Relaxed structures from a DFT study of an O vacancy near the interface of orthorhombic Hf0.5Zr0.5O2(100) on amorphous SiO2

They can include metastable forms and reference structures, such as a clean host or a free molecule. Learned potentials proposed many of the starting structures, and made any amorphous part.

A reaction's end (H2Hf25O173Si37Zr25, charge +2), relaxed in r2SCAN:
262
Lattice="11.3069 0 0 0.0483 11.343 0 0 0 25.8547" pbc="T T T"
O 9.681 8.02 0.006
O 11.186 10.293 0.035
O 6.737 1.061 0.146
O 2.859 6.019 0.203
O 4.946 7.65 0.223
O 7.26 8.841 0.243
O 9.309 1.881 0.26
O 0.302 6.772 0.347
O 4.872 4.113 0.393
O 2.447 10.925 0.372
Zr 2.429 1.863 0.931
Zr 9.139 4.112 0.855
Hf 1.075 4.955 0.881
Hf 3.554 9.296 1.013
Zr 11.297 8.626 1.178
Hf 5.91 2.759 1.321
Zr 4.653 5.838 1.278
Zr 6.844 10.693 1.255
Hf 10.479 0.63 1.424
Hf 8.238 7.416 1.389
O 8.808 10.75 1.743
O 4.255 1.601 1.773
O 10.919 3.681 1.796
O 6.6 6.205 1.878
O 1.867 8.455 1.885
O 7.724 3.307 2.387
O 2.044 3.463 2.426
O 5.331 10.135 2.414
O 0.945 1.127 2.468
O 8.944 5.6 2.527
O 9.913 7.944 2.566
O 6.495 1.046 2.736
O 3.307 5.633 2.746
O 4.194 7.955 2.658
O 11.059 10.252 2.678
O 5.323 4.01 2.992
O 0.728 6.135 2.965
O 7.482 8.695 2.958
O 9.794 1.62 3.117
O 3.02 10.759 3.058
Zr 7.159 4.998 3.512
Zr 4.603 0.552 3.615
Zr 0.269 2.883 3.603
Zr 2.433 7.372 3.598
Zr 9.288 9.728 3.704
Hf 5.642 8.695 3.937
Hf 7.961 1.788 4.021
Hf 3.439 4.093 4.037
Hf 10.328 6.32 3.996
Hf 1.262 10.924 3.985
O 3.507 2.024 4.476
O 10.288 4.267 4.502
O 5.857 6.513 4.507
O 1.253 8.818 4.508
O 8.075 11.091 4.53
O 0.512 1.324 5.042
O 7.296 3.552 5.035
O 5.064 10.368 5.043
O 9.588 8.133 5.073
O 1.673 3.594 5.229
O 2.725 5.859 5.178
O 8.371 5.885 5.199
H 6.553 6.525 5.188
O 3.951 8.093 5.241
O 6.184 1.3 5.345
O 10.722 10.418 5.266
O 4.7 4.319 5.731
O 0.139 6.535 5.735
O 6.938 8.768 5.669
O 2.465 11.104 5.739
O 9.159 2.032 5.771
Zr 2.296 1.834 6.306
Zr 9.076 4.099 6.283
Zr 4.387 6.373 6.344
Zr 0.108 8.676 6.274
Zr 6.855 10.899 6.312
Hf 10.373 0.653 6.622
Hf 8.247 7.521 6.611
Hf 3.647 9.705 6.622
Hf 5.845 2.885 6.664
Hf 1.296 5.148 6.689
H 6.415 6.316 7.005
O 1.953 8.539 7.128
O 4.132 1.773 7.206
O 10.898 4.005 7.177
O 8.69 10.82 7.163
O 0.826 1.156 7.622
O 7.607 3.465 7.713
O 3.09 5.667 7.73
O 9.953 7.981 7.672
O 5.406 10.237 7.672
O 8.665 5.775 7.831
O 4.295 7.959 7.842
O 11.052 10.248 7.834
O 1.965 3.415 7.947
O 6.526 1.177 7.985
O 7.528 8.565 8.297
O 9.758 1.751 8.433
O 5.229 4.034 8.393
O 0.733 6.271 8.375
O 3.065 10.815 8.382
Zr 2.489 7.463 8.928
Zr 9.234 9.768 8.918
Zr 4.75 0.651 8.996
Zr 0.167 2.895 8.986
Zr 6.953 5.173 9.004
Hf 10.194 6.43 9.215
Hf 1.221 10.859 9.173
Hf 5.717 8.724 9.296
Hf 7.94 1.918 9.375
Hf 3.409 4.041 9.38
O 5.722 6.614 9.605
O 1.191 8.796 9.645
O 10.273 4.364 9.817
O 3.52 1.986 9.993
O 8.253 11.279 9.951
O 0.612 1.236 10.146
O 9.604 8.171 10.242
O 2.724 5.836 10.273
O 5.147 10.471 10.276
O 7.305 3.709 10.425
O 8.415 5.981 10.436
O 10.708 10.406 10.386
O 3.909 8.206 10.509
O 6.18 1.469 10.648
O 1.598 3.565 10.644
O 7.032 8.959 10.918
O 4.681 4.315 11.04
O 11.301 6.557 11.029
O 2.255 10.857 11.133
O 9.159 2.211 11.171
Zr 4.448 6.418 11.458
Zr 0.143 8.685 11.478
Zr 2.183 1.569 11.556
Zr 9.051 4.29 11.55
Hf 10.033 0.433 11.719
Zr 6.748 10.969 11.709
Hf 1.239 5.292 11.888
Hf 8.249 7.583 11.859
O 6.382 6.419 12.136
Hf 5.899 3.052 12.161
O 1.862 8.221 12.252
Hf 3.371 9.531 12.33
O 10.877 4.007 12.538
O 8.484 11.107 12.589
O 0.289 1.5 12.655
O 3.032 5.819 12.855
O 9.901 8.206 12.898
O 3.502 0.997 12.968
O 8.776 5.836 13.02
O 11 10.34 12.973
O 5.188 10.397 13.113
O 6.108 1.276 13.168
O 7.451 3.84 13.241
O 4.615 7.786 13.163
O 1.905 3.299 13.287
Si 0.293 2.895 13.458
O 7.286 8.334 13.519
O 4.532 3.435 13.59
Si 6.104 7.28 13.565
Si 4.813 0.51 13.817
O 0.82 5.877 13.796
Si 10.354 9.288 14.054
Si 7.807 5.185 14.179
O 2.699 9.88 14.161
Si 3.167 3.516 14.421
Si 2.301 6.136 14.354
O 6.474 6.061 14.606
O 0.334 8.699 14.813
O 11.048 2.702 14.908
O 2.9 4.895 15.205
O 2.584 7.464 15.194
Si 1.895 8.937 15.192
O 9.222 9.605 15.154
O 4.761 0.67 15.433
O 2.853 2.337 15.482
O 8.678 4.993 15.51
O 0.368 0.282 15.987
Si 11.061 1.752 16.224
Si 4.092 1.827 16.394
O 9.54 7.346 16.448
O 5.031 3.161 16.544
O 9.502 1.556 16.592
Si 9.234 8.934 16.654
O 1.817 9.553 16.697
Si 9.417 5.764 16.75
O 10.803 4.982 17.056
Si 0.575 10.486 17.161
O 0.539 2.603 17.349
O 7.48 3.068 17.288
O 7.811 9.127 17.449
O 10.486 9.664 17.403
Si 8.67 2.151 17.842
Si 6.031 3.582 17.753
O 3.663 1.382 17.891
Si 11.062 3.786 18.139
O 8.641 5.575 18.135
O 6.101 5.155 18.159
O 0.909 11.296 18.52
O 8.029 0.919 18.652
O 9.702 3.072 18.7
Si 7.084 8.901 18.915
O 5.561 2.737 19.047
Si 7.339 5.801 19.028
O 5.466 9.045 19.18
O 7.314 7.37 19.337
Si 4.256 1.835 19.352
O 0.629 4.308 19.364
O 1.238 6.892 19.692
O 7.788 9.951 19.923
Si 8.433 0.062 19.957
Si 0.304 10.938 19.977
O 10.061 11.27 20.03
O 4.723 0.523 20.144
O 0.512 9.36 20.128
O 3.289 2.648 20.388
O 7.479 5.035 20.439
Si 1.14 5.425 20.376
O 3.068 8.725 20.364
Si 1.542 8.225 20.568
Si 4.671 8.776 20.589
O 2.617 5.095 20.915
O 0.965 0.438 21.142
O 7.985 0.901 21.239
O 5.074 4.369 21.183
O 5.149 7.418 21.346
Si 3.566 3.907 21.405
Si 4.688 0.137 21.719
Si 6.573 4.601 21.698
O 0.18 5.511 21.687
O 5.038 9.905 21.7
O 1.143 7.912 22.118
O 7.182 3.239 22.296
O 3.262 0.419 22.37
Si 7.231 1.64 22.418
Si 1.69 0.646 22.547
O 5.756 1.005 22.569
O 6.483 5.754 22.841
Si 0.468 6.617 22.834
Si 5.447 7.001 22.881
O 3.386 3.673 23.011
O 1.397 2.123 23.152
O 4.082 6.659 23.678
O 10.412 6.823 23.678
O 6.16 8.205 23.734
O 1.233 10.918 23.672
O 8.105 1.368 23.767
O 1.59 6.179 23.911
Si 2.522 2.847 24.099
Si 2.818 6.926 24.672
O 3.325 1.747 24.965
Si 10.179 6.475 25.249
O 2.645 8.461 25.172
Si 5.882 8.671 25.231
Si 7.932 1.89 25.251
Si 1.143 11.114 25.25
O 1.874 3.591 25.455
O 10.678 4.801 25.461
O 7.437 3.396 25.61
O 5.207 10.096 25.63
O 0.604 1.241 25.787
O 8.637 5.923 25.794

A reaction's end (H2Hf25O173Si37Zr25, charge +2), relaxed in r2SCAN:
262
Lattice="11.3069 0 0 0.0483 11.343 0 0 0 25.8547" pbc="T T T"
O 9.675 8.01 0.003
O 11.18 10.299 0.026
O 6.731 1.083 0.155
O 2.862 6.024 0.176
O 4.943 7.661 0.209
O 9.303 1.898 0.286
O 0.317 6.782 0.326
O 7.258 8.844 0.259
O 4.869 4.12 0.42
O 2.446 10.929 0.361
Zr 2.442 1.855 0.925
Zr 9.114 4.128 0.931
Hf 1.078 4.966 0.889
Hf 3.557 9.296 1.005
Zr 11.292 8.627 1.162
Zr 4.645 5.859 1.276
Zr 6.837 10.707 1.251
Hf 10.476 0.63 1.42
Hf 5.924 2.784 1.356
Hf 8.236 7.415 1.405
O 8.806 10.746 1.743
O 4.263 1.6 1.781
O 10.921 3.699 1.821
O 6.583 6.227 1.896
O 1.862 8.463 1.874
O 7.703 3.341 2.436
O 2.046 3.437 2.433
O 5.343 10.11 2.411
O 0.948 1.112 2.462
O 8.903 5.625 2.59
O 4.184 7.939 2.637
O 9.928 7.945 2.56
O 6.504 1.04 2.742
O 3.261 5.613 2.701
O 11.058 10.253 2.675
O 0.724 6.136 2.945
O 5.31 4.017 3.029
O 7.502 8.682 2.987
O 3.024 10.742 3.046
O 9.799 1.627 3.113
Zr 4.61 0.524 3.607
Zr 0.283 2.866 3.596
Zr 7.072 5.119 3.64
Zr 2.425 7.364 3.571
Zr 9.287 9.73 3.696
Hf 5.66 8.619 3.947
Hf 7.962 1.826 4.008
Hf 3.44 4.076 4.004
Hf 10.33 6.317 3.995
Hf 1.267 10.908 3.971
O 3.503 1.998 4.47
O 10.337 4.256 4.509
O 1.244 8.807 4.499
O 8.098 11.111 4.533
O 5.849 6.548 4.556
O 0.527 1.304 5.041
O 5.083 10.351 5.044
O 7.31 3.567 5.07
O 2.76 5.843 5.147
O 9.586 8.12 5.065
O 1.689 3.583 5.239
O 8.458 5.853 5.233
O 3.918 8.12 5.224
O 6.188 1.309 5.34
O 10.727 10.402 5.267
O 4.707 4.287 5.72
O 0.182 6.529 5.732
O 6.957 8.812 5.694
O 2.483 11.09 5.735
O 9.184 2.028 5.764
Zr 4.501 6.376 6.189
Zr 2.311 1.825 6.288
Zr 9.142 4.087 6.259
Zr 0.112 8.652 6.259
Zr 6.876 10.906 6.283
Hf 10.39 0.641 6.609
Hf 8.202 7.48 6.555
Hf 3.668 9.71 6.607
Hf 5.864 2.886 6.653
Hf 1.368 5.148 6.676
H 6.436 6.231 7.117
O 1.979 8.548 7.128
O 4.146 1.772 7.206
O 10.953 4.003 7.184
O 8.697 10.836 7.177
O 0.843 1.145 7.618
O 9.923 7.964 7.642
O 7.65 3.445 7.723
O 3.173 5.669 7.722
O 5.422 10.262 7.69
O 8.727 5.734 7.818
O 4.377 7.928 7.834
O 11.064 10.225 7.825
O 6.539 1.188 7.992
O 1.999 3.411 7.954
O 7.522 8.542 8.308
O 9.785 1.746 8.434
O 5.272 4.014 8.42
O 0.768 6.281 8.364
O 3.085 10.813 8.392
H 5.064 6.583 8.802
Zr 7.078 5.073 8.945
Zr 2.503 7.466 8.885
Zr 9.241 9.742 8.889
Zr 4.755 0.691 8.983
Zr 0.19 2.894 8.973
Hf 10.22 6.431 9.187
Hf 1.23 10.85 9.159
Hf 5.728 8.845 9.297
Hf 7.971 1.879 9.375
Hf 3.427 4.056 9.37
O 5.683 6.565 9.554
O 1.206 8.783 9.641
O 10.282 4.366 9.812
O 3.543 2.004 10.015
O 8.271 11.262 9.964
O 0.638 1.23 10.138
O 9.623 8.158 10.23
O 2.729 5.849 10.277
O 5.15 10.523 10.299
O 7.338 3.682 10.418
O 8.399 5.981 10.398
O 10.719 10.392 10.372
O 3.962 8.206 10.484
O 1.606 3.57 10.646
O 6.206 1.476 10.668
O 7.039 8.979 10.904
O 11.301 6.545 11.029
O 4.684 4.342 11.062
O 2.249 10.846 11.134
O 9.191 2.204 11.169
Zr 9.068 4.281 11.532
Zr 4.379 6.425 11.519
Zr 0.164 8.677 11.468
Zr 2.187 1.564 11.554
Hf 10.046 0.418 11.707
Zr 6.762 10.987 11.734
Hf 8.258 7.588 11.827
Hf 1.226 5.281 11.893
O 6.354 6.479 12.069
Hf 5.89 3.051 12.158
O 1.898 8.203 12.229
Hf 3.368 9.556 12.349
O 10.877 3.995 12.537
O 0.294 1.487 12.647
O 8.5 11.122 12.605
O 3.01 5.799 12.893
O 9.903 8.202 12.879
O 3.493 0.948 12.973
O 8.76 5.838 12.983
O 11.016 10.325 12.961
O 5.205 10.385 13.131
O 6.1 1.277 13.181
O 7.443 3.842 13.223
O 4.599 7.792 13.193
O 1.897 3.28 13.296
Si 0.286 2.876 13.457
Si 6.107 7.305 13.532
O 7.298 8.346 13.491
O 4.513 3.413 13.592
Si 4.813 0.499 13.831
O 0.794 5.865 13.806
Si 10.352 9.281 14.041
Si 7.801 5.189 14.152
O 2.688 9.863 14.175
Si 3.155 3.495 14.434
Si 2.266 6.114 14.389
O 6.464 6.065 14.55
O 0.325 8.684 14.806
O 11.017 2.686 14.897
O 9.219 9.61 15.137
O 2.87 4.868 15.227
O 2.559 7.445 15.219
Si 1.879 8.922 15.206
O 4.76 0.655 15.446
O 2.847 2.311 15.491
O 8.667 5.009 15.486
O 0.358 0.281 15.98
Si 11.047 1.749 16.224
Si 4.089 1.813 16.406
O 9.52 7.357 16.435
O 5.025 3.15 16.541
O 9.493 1.548 16.608
Si 9.215 8.945 16.642
Si 9.404 5.774 16.734
O 1.792 9.548 16.706
O 10.791 4.993 17.034
Si 0.555 10.492 17.162
O 0.531 2.617 17.331
O 7.477 3.072 17.288
O 7.789 9.146 17.428
O 10.463 9.673 17.398
Si 6.025 3.584 17.747
O 3.667 1.376 17.906
Si 8.666 2.16 17.855
Si 11.06 3.803 18.123
O 6.088 5.16 18.137
O 8.627 5.579 18.116
O 0.883 11.317 18.511
O 8.027 0.941 18.682
O 9.703 3.091 18.695
Si 7.072 8.916 18.901
O 5.557 2.75 19.048
Si 7.324 5.81 19.009
O 5.458 9.072 19.183
O 0.635 4.333 19.337
O 7.296 7.38 19.303
Si 4.259 1.844 19.366
O 1.247 6.91 19.689
O 7.798 9.95 19.91
Si 8.431 0.065 19.975
Si 0.303 10.955 19.979
O 0.522 9.378 20.113
O 10.06 11.284 20.055
O 4.74 0.542 20.165
O 3.287 2.658 20.393
O 7.466 5.05 20.421
Si 1.137 5.441 20.367
O 3.069 8.737 20.39
Si 1.538 8.24 20.575
Si 4.675 8.794 20.599
O 2.607 5.102 20.916
O 0.98 0.456 21.132
O 5.065 4.388 21.178
O 7.97 0.876 21.27
O 5.171 7.435 21.34
Si 3.56 3.92 21.409
Si 4.694 0.151 21.739
Si 6.568 4.612 21.686
O 0.166 5.523 21.668
O 5.046 9.92 21.712
O 1.105 7.928 22.114
O 7.18 3.245 22.269
O 3.261 0.428 22.376
Si 7.228 1.651 22.434
Si 1.689 0.661 22.546
O 5.751 1.02 22.599
O 6.488 5.761 22.833
Si 0.45 6.62 22.828
Si 5.458 7.013 22.877
O 3.386 3.686 23.015
O 1.397 2.138 23.149
O 4.082 6.679 23.657
O 10.396 6.796 23.682
O 6.178 8.21 23.735
O 1.222 10.931 23.664
O 8.108 1.41 23.784
O 1.592 6.187 23.884
Si 2.52 2.859 24.103
Si 2.815 6.937 24.653
O 3.325 1.752 24.957
O 2.642 8.47 25.158
Si 5.89 8.68 25.23
Si 1.138 11.12 25.244
Si 7.93 1.918 25.273
Si 10.176 6.461 25.26
O 1.877 3.595 25.463
O 10.669 4.801 25.498
O 7.434 3.419 25.648
O 5.214 10.107 25.62
O 0.601 1.246 25.785
O 8.633 5.917 25.829

A reaction's end (H2Hf25O173Si37Zr25, charge +2), relaxed in r2SCAN:
262
Lattice="11.3069 0 0 0.0483 11.343 0 0 0 25.8547" pbc="T T T"
O 9.67 8.002 -0.001
O 11.176 10.295 0.022
O 6.723 1.076 0.15
O 2.855 6.016 0.18
O 4.928 7.659 0.219
O 9.296 1.88 0.284
O 0.309 6.768 0.327
O 7.247 8.833 0.278
O 4.864 4.106 0.419
O 2.441 10.922 0.369
Zr 2.442 1.849 0.928
Zr 9.11 4.114 0.927
Hf 1.073 4.952 0.886
Hf 3.55 9.293 1.024
Zr 11.297 8.617 1.152
Zr 4.641 5.848 1.27
Zr 6.831 10.706 1.254
Hf 10.478 0.62 1.42
Hf 5.922 2.772 1.353
Hf 8.239 7.403 1.408
O 8.799 10.728 1.748
O 4.265 1.583 1.784
O 10.916 3.682 1.818
O 6.577 6.216 1.894
O 1.863 8.443 1.882
O 7.7 3.327 2.431
O 2.047 3.433 2.428
O 5.36 10.098 2.435
O 0.951 1.102 2.462
O 9.939 7.931 2.549
O 8.896 5.611 2.589
O 6.505 1.032 2.74
O 3.277 5.609 2.709
O 4.19 7.94 2.658
O 11.06 10.244 2.67
O 0.735 6.105 2.94
O 5.309 4.003 3.031
O 7.512 8.642 3.024
O 3.03 10.723 3.043
O 9.796 1.609 3.116
Zr 4.616 0.514 3.613
Zr 0.282 2.858 3.597
Zr 7.057 5.107 3.635
Zr 2.436 7.351 3.587
Zr 9.287 9.721 3.689
Hf 7.96 1.816 4.007
Hf 3.441 4.073 4.013
Hf 10.344 6.283 3.976
Hf 5.664 8.598 3.971
Hf 1.272 10.895 3.969
O 3.502 1.989 4.465
O 10.334 4.232 4.514
O 1.242 8.798 4.492
O 8.091 11.094 4.541
O 5.864 6.541 4.578
O 0.517 1.292 5.039
O 9.588 8.092 5.035
O 7.305 3.557 5.067
O 2.761 5.834 5.15
O 5.092 10.339 5.066
O 1.687 3.568 5.235
O 8.47 5.819 5.228
O 3.924 8.102 5.239
O 6.177 1.308 5.328
O 10.717 10.387 5.268
O 4.702 4.281 5.728
O 0.176 6.523 5.72
O 2.481 11.081 5.729
O 9.165 2.01 5.773
O 6.955 8.795 5.772
Zr 4.499 6.368 6.247
Zr 2.321 1.81 6.287
Zr 9.11 4.064 6.293
Zr 0.111 8.637 6.252
Zr 6.865 10.921 6.295
Hf 8.229 7.425 6.48
Hf 10.398 0.639 6.594
Hf 3.678 9.698 6.616
Hf 5.867 2.885 6.657
Hf 1.353 5.132 6.66
H 6.417 6.198 7.1
O 1.954 8.561 7.118
O 4.151 1.741 7.206
O 10.93 4.004 7.186
O 8.688 10.789 7.19
O 0.842 1.147 7.607
O 9.891 7.988 7.628
O 7.628 3.451 7.732
O 3.132 5.658 7.706
O 5.462 10.222 7.734
O 8.666 5.769 7.848
O 4.302 7.961 7.825
O 11.091 10.244 7.821
O 1.987 3.403 7.945
O 6.552 1.172 7.978
O 0.74 6.281 8.342
O 9.779 1.734 8.428
O 5.238 3.982 8.411
O 7.497 8.409 8.385
O 3.106 10.807 8.386
Zr 2.486 7.44 8.87
Zr 9.342 9.827 8.9
Zr 4.773 0.68 8.995
Zr 0.182 2.894 8.971
Zr 6.921 5.168 8.988
H 7.835 7.861 9.111
Hf 10.207 6.424 9.183
Hf 1.267 10.853 9.163
Hf 7.958 1.926 9.367
Hf 3.408 4.059 9.36
Hf 5.556 8.771 9.358
O 5.71 6.629 9.625
O 1.192 8.781 9.633
O 10.278 4.377 9.812
O 3.539 1.995 10.009
O 8.3 11.277 9.974
O 0.652 1.238 10.118
O 9.562 8.189 10.198
O 2.716 5.844 10.263
O 7.309 3.712 10.428
O 8.399 6.009 10.421
O 10.742 10.418 10.373
O 5.071 10.512 10.353
O 3.873 8.219 10.5
O 6.209 1.463 10.635
O 1.598 3.571 10.635
O 6.986 8.953 10.898
O 4.686 4.335 11.036
O 11.292 6.575 11.015
O 2.231 10.85 11.129
O 9.169 2.225 11.164
Zr 2.182 1.571 11.547
Zr 9.046 4.308 11.533
Zr 4.439 6.419 11.455
Zr 0.17 8.69 11.469
Hf 10.008 0.432 11.705
Zr 6.744 10.97 11.721
Hf 1.227 5.295 11.869
Hf 8.24 7.592 11.872
Hf 5.901 3.061 12.141
O 6.372 6.425 12.143
O 1.871 8.255 12.268
Hf 3.373 9.585 12.361
O 10.869 4.015 12.526
O 0.272 1.504 12.622
O 8.475 11.115 12.608
O 3.017 5.822 12.844
O 9.9 8.219 12.877
O 3.486 0.916 12.963
O 8.767 5.848 13.013
O 10.994 10.349 12.96
O 6.091 1.283 13.148
O 7.438 3.853 13.236
O 4.603 7.798 13.155
O 5.221 10.384 13.158
O 1.894 3.284 13.276
Si 0.277 2.891 13.438
O 7.276 8.345 13.513
O 4.507 3.408 13.562
Si 6.09 7.291 13.564
Si 4.817 0.507 13.827
O 0.807 5.881 13.779
Si 10.348 9.298 14.041
Si 7.796 5.194 14.175
O 2.698 9.886 14.191
Si 2.286 6.137 14.343
Si 3.154 3.508 14.409
O 6.467 6.077 14.608
O 0.324 8.705 14.803
O 11.03 2.694 14.885
O 9.211 9.609 15.139
O 2.889 4.892 15.186
O 2.566 7.459 15.194
Si 1.881 8.934 15.203
O 4.771 0.688 15.438
O 2.85 2.335 15.478
O 8.67 5.002 15.503
O 0.356 0.284 15.977
Si 11.051 1.756 16.212
Si 4.09 1.841 16.398
O 9.522 7.357 16.441
O 5.025 3.177 16.544
O 9.494 1.564 16.589
Si 9.213 8.945 16.644
Si 9.407 5.775 16.746
O 1.789 9.547 16.708
O 10.797 4.997 17.043
Si 0.553 10.495 17.16
O 0.535 2.618 17.323
O 7.477 3.078 17.29
O 7.789 9.143 17.434
O 10.46 9.678 17.396
Si 8.67 2.163 17.844
Si 6.028 3.594 17.754
O 3.661 1.395 17.894
Si 11.066 3.799 18.123
O 8.636 5.582 18.132
O 6.096 5.167 18.157
O 0.88 11.319 18.51
O 8.036 0.935 18.663
O 9.708 3.086 18.691
Si 7.071 8.915 18.907
O 5.559 2.748 19.047
Si 7.334 5.814 19.026
O 5.454 9.056 19.18
O 0.642 4.319 19.342
O 7.311 7.385 19.322
Si 4.256 1.846 19.357
O 1.242 6.899 19.689
O 7.78 9.963 19.913
Si 8.429 0.071 19.966
Si 0.301 10.949 19.976
O 4.726 0.534 20.147
O 0.524 9.372 20.106
O 10.056 11.269 20.053
O 3.29 2.658 20.393
O 7.473 5.055 20.44
Si 1.139 5.431 20.369
O 3.067 8.723 20.391
Si 1.534 8.231 20.572
Si 4.672 8.785 20.598
O 2.61 5.101 20.921
O 0.972 0.449 21.134
O 5.069 4.386 21.182
O 7.977 0.903 21.251
O 5.17 7.432 21.349
Si 3.564 3.917 21.411
Si 4.69 0.148 21.723
Si 6.568 4.615 21.7
O 0.166 5.512 21.67
O 5.044 9.918 21.703
O 1.095 7.922 22.111
O 7.179 3.251 22.289
O 3.26 0.425 22.369
Si 7.228 1.654 22.427
Si 1.689 0.655 22.544
O 5.751 1.019 22.576
O 6.48 5.761 22.849
Si 0.445 6.612 22.827
Si 5.451 7.014 22.887
O 3.389 3.678 23.017
O 1.398 2.131 23.149
O 4.074 6.684 23.666
O 10.389 6.785 23.68
O 6.17 8.211 23.748
O 1.227 10.925 23.665
O 8.1 1.395 23.778
O 1.586 6.186 23.887
Si 2.522 2.85 24.102
Si 2.805 6.937 24.661
O 3.325 1.741 24.959
O 2.626 8.468 25.173
Si 5.881 8.675 25.245
Si 1.138 11.115 25.245
Si 7.925 1.906 25.267
Si 10.169 6.451 25.258
O 1.877 3.585 25.461
O 10.663 4.788 25.495
O 7.433 3.408 25.642
O 5.208 10.103 25.637
O 0.601 1.24 25.788
O 8.629 5.908 25.831
